Calculated properties

formula; symmetry; system; theory; work function φ [eV]
LaOSn; P4/nmm, tetragonal; (100) face, 4.0 Å slab; PBEsol; 3.32